Computed values

We ran PBEsol on r2SCAN geometries on Mn migration by the interstitial mechanism in W (space group Pm-3n) (remark: the same calculation in r2SCAN missed its lab check) and found that its energy of the highest transition state relative to the substitutional impurity is 5.42 eV.